Computed values

crystal & system & method & remark & result \\
\hline
w-AlN:Sc with Sc at 50% of cation sites & (0001)-oriented film at -3% biaxial strain, single Al$_{24}$Sc$_{24}$N$_{48}$ special quasirandom structure, lowest unconstrained polarization-switching path found for 48 formula units & r²SCAN+rVV10 & not checked against measurements & switching barrier 64.9 meV per formula unit \\
amorphous In-Zn oxide (In:Zn = 1:1) & Zn atom (bonded to 5 O at 1.95 to 2.16 Å), defect-free, quenched sample 3 & HSE06 on r²SCAN geometries & such values missed their lab check; a learned potential made the glass & quadrupole coupling C_Q of ⁶⁷Zn 12.6 MHz \\
cubic GaP & H$_\text{P}$ defect, defect charge +2, H in a relaxed off-site position, scattering by free carriers excluded & HSE06 (partly with r²SCAN force constants) + T-matrix and Boltzmann transport & the same calculation in r2SCAN missed its lab check on dopants that give free carriers; the defect's scattering is probably a little low; rough, as an atom is too loosely held to be harmonic & threshold defect concentration (lowering the lattice thermal conductivity at 300 K by 10%) 4.9e+17 cm⁻³; threshold defect concentration (lowering the lattice thermal conductivity at 300 K by 50%) 9.9e+18 cm⁻³ \\
gaseous Si(CH2Ph)F3⁻ & doublet, anion of: (benzyl)trifluorosilane & ωB97X-D3(BJ) & the ion is at best metastable & lowest Hirshfeld spin population on one F atom 0.02; highest Hirshfeld spin population on one F atom 0.10 \\
bare Si(100), with buckled dimers (p(2×2)) & reaction N2H4 → NHNH2* + H* (dissociative adsorption), computational cell spanning 1.18 nm^2 & rev-vdW-DF2//r²SCAN+rVV10 & r2SCAN+rVV10 missed its lab check on barriers & activation barrier (from the adsorbed state) 0.74 eV; transition-state energy (relative to the separated reactants) -0.94 eV; reverse barrier 1.05 eV \\
a-InGaZnO$_{4}$ & O vacancy (charge +1; the missing O was bonded to 2 In and 1 Ga; nearest metals In at 2.1 Å, In at 2.2 Å, Ga at 3.0 Å, In at 3.2 Å and Ga at 3.5 Å) & r2SCAN meta-GGA & not checked against measurements; a learned potential made the glass; it may ionize in a larger cell; this form is never the stable one in HSE06 & standard deviation of the whole ESR pattern from In, Ga and H hyperfine splittings 472.1 mT; standard deviation of the whole ESR pattern from In, Ga and H hyperfine splittings (without the nucleus that adds most) 54.8 mT; participation ratio of the spin (as a share of a cell of about 170 atoms) 0.043 \\
Sn + Xe system (two neutral atoms in free space) & lowest electronic state found, unrestricted calculation & scalar-relativistic ωB97M-V & unlike r2SCAN's & net number of unpaired spins (0.7 Å apart) 4 \\
dissociation of SiClN(C(CH$_{3}$)(NCH$_{3}$))(CH$_{3}$)* into SiN(C(CH$_{3}$)(NCH$_{3}$))(CH$_{3}$)* and Cl* on the Si-terminated (011) surface of MnP-type RhSi (axes b < a < c) & - & harmonic transition-state theory on rev-vdW-DF2 & this method missed its lab check on barriers; the saddle has no imaginary mode on a rigid slab & log10 of the forward rate constant in s⁻¹ (200 °C) 9.7; log10 of the forward rate constant in s⁻¹ (300 °C) 10.1; log10 of the forward rate constant in s⁻¹ (400 °C) 10.5; log10 of the backward rate constant in s⁻¹ (300 °C, per site at unit coverages) 9.3 \\